* near-interface oxygen vacancy in a-HfO2/a-Al2O3, at a depth of 3.1 Å in amorphous Al2O3 from interface 2, 3-fold coordinated by Al: TASK (remark: one site in one model; the defect moves or rebonds away from this site; not converged with the cell's size; a lower structure may be missing; the same calculation in HSE06 missed its lab check) +2/0 CTL referenced to the VBM of amorphous HfO2 3.62 eV
* interstitial H near the a-HfO2/a-SiO2 interface, depth of 5.5 Å in amorphous HfO2 from interface 2, 1 O neighbor(s) in charge state +2, 3 Hf neighbor(s) in charge state -1: TASK (remark: one site in one model; the same calculation in HSE06 missed its lab check) +1/-1 CTL referenced to the VBM of amorphous HfO2 3.44 eV